DFT results

Q: What does r2SCAN meta-GGA give for a titanium-on-niobium substitution in niobium digermanide (P6_422, #181) (1 in 9)?
A: The DOS within ~0.4 eV of EF is 0.330 states/eV per atom.

Q: What does DFT (PBEsol) give for a hydrogen-on-oxygen substitution (site 1 of 6) in Bi2S3O12 (C2/c, #15) (1 in 24)?
A: The calculated largest spacing between adjacent energy levels near the Fermi level is 2.590 eV and the calculated energy separation between the highest filled and lowest empty states is 0.885 eV.

Task: estimate the DFT (PBEsol) result for the (001) surface of Rh2Pt5 (C2/m) (6.1 Å film).
Answer: calculated energy band gap 0.0 eV

Task: estimate the MACE-MPA-0+D3(BJ) (machine-learned potential) result for GaInRb2As2O (Cm, #8).
Answer: compression modulus 34 GPa

Q: What does vdW-DF3-opt1 give for neutral antisite zinc on the silver sublattice in ZnCu2AgSc4 (R-3m, #166) (32-atom cell)?
A: The DOS within ~0.4 eV of EF is 0.908 states/eV per atom.

Q: What does r²SCAN+rVV10 give for neutral copper at an interstitial site in MnCaCsCl6 (C2, #5) (27-atom cell, from the pure elements) (remark: doubtful: it includes the strain energy of another functional's geometry)?
A: The defect formation energy is -0.8 eV.

Task: estimate the DFT (PBEsol) result for neutral antisite aluminum on the niobium sublattice (site 1 of 2) in AlNb4C2P (P-6m2, #187) (32-atom cell, from the pure elements).
Answer: defect formation energy 2.4 eV

Task: estimate the r2SCAN meta-GGA result for the (11-20) surface of KAuCl2 (P63/mmc) (9.9 Å film).
Answer: calculated energy band gap 3.9 eV

Task: estimate the AM05 result for an arsenic-on-oxygen substitution (site 3 of 4) in Bi2GeO5 (Cm, #8) (1 in 20).
Answer: total magnetization of the cell 1 μ_B and maximum local spin moment 0.334 μ_B

Task: estimate the PET-OMat-S (machine-learned potential) result for a lead-on-gold substitution in Au4Ti (C2/m, #12) (1 in 24).
Answer: energy of substitution 1.6 eV

Task: estimate the DFT-LDA result for a germanium-on-phosphorus substitution in CaPS3 (P2_1/c, #14) (1 in 8).
Answer: total magnetization of the cell 0.989 μ_B and maximum local spin moment 0.154 μ_B

Q: What does DFT (PBEsol) give for the (11-20) Zn4BeS3Te2 surface (R3m, #160) (3.9 Å film)?
A: The surface formation energy is 0.2 J/m2.

Task: estimate the v2-sregTM result for VSrBaO4 (Cmcm, #63).
Answer: net magnetic moment μ 0.1 μ_B/atom

Q: What does optB88-vdW give for an arsenic-on-indium substitution (site 1 of 2) in In3Te4 (R-3m, #166) (1 in 12)?
A: The DOS within ~0.4 eV of EF is 0.293 states/eV per atom.

Q: What does optB88-vdW give for neutral antisite magnesium on the gallium sublattice in Ga2Pd5Mg (I4/mmm, #139) (32-atom cell)?
A: The DOS within ~0.4 eV of EF is 0.278 states/eV per atom.

Task: estimate the r2SCAN meta-GGA result for a barium-on-calcium substitution in cubic antiperovskite Ca3GeO (1 in 21).
Answer: a-axis length 4.744 angstrom, ⟨dNN⟩ (dopant site, 2-fold coordination) 2.592 angstrom and volume change per atom 2.539 %

Task: estimate the r2SCAN meta-GGA result for Ni2W (P6/mmm, #191).
Answer: DOS within ~0.2 eV of EF 0.717 states/eV per atom, average band velocity magnitude at EF 4.601 10⁵ m/s, GH 106.7 GPa, Young's modulus (Voigt–Reuss–Hill average) 283.7 GPa, elastic stiffness coefficient c11 457.4 GPa and elastic stiffness coefficient c12 223.6 GPa

Q: What does HISS give for neutral antisite rhodium on the zinc sublattice in ZnRh2B (P2_1/m, #11) (32-atom cell)?
A: The DOS within ~0.4 eV of EF is 0.254 states/eV per atom.

Q: What does MACE-MPA-0 (machine-learned potential) give for a neutral vacant platinum site (5-fold site) in Al4Pt3MnY2 (P-4m2, #115) (30-atom cell, from the pure elements)?
A: The defect formation energy is 3.2 eV.

Q: What does HSE06 hybrid DFT give for the (10-11) Mn2SrF6 surface (P-31m, #162) (3.5 Å film)?
A: The net magnetic moment μ is 1.1 μ_B/atom.

Q: What does r2SCAN meta-GGA give for the (100) surface of BaMnRuP2 (I-4m2) (3.9 Å film)?
A: The net magnetic moment μ is 0.7 μ_B/atom.

Q: What does SevenNet-0 (machine-learned potential) give for Al3Rh2Fe (P4/mmm, #123)?
A: The elastic stiffness coefficient c44 is 76.51 GPa, the Poisson's ratio (Voigt–Reuss–Hill average) is 0.361, the polycrystalline longitudinal elastic wave velocity vl is 5.495 km/s, the polycrystalline shear wave velocity is 2.565 km/s and the elastic Debye temperature θD is 365.2 K.

Task: estimate the r2SCAN meta-GGA result for neutral antisite gallium on the antimony sublattice (next to 2 Al and 2 Ga) in ordered Ga0.75Al0.25Sb (C222_1, #20) (32-atom cell).
Answer: average nearest-neighbor outward relaxation at the defect site -0.151 angstrom and largest displacement magnitude among host-lattice atoms 0.179 angstrom

Q: What does DFT (PBEsol) give for a neutral Rh vacancy in YbRh2 (Fd-3m) (24-atom cell, Yb-rich) (remark: doubtful)?
A: The defect formation energy is 1.1 eV.